We ran PET-MAD-S 1.6+D3(BJ) (machine-learned potential) on Al$_{6}$As$_{4}$SbP (C222, no. 21) and found that its volume is 23 Å³ per atom.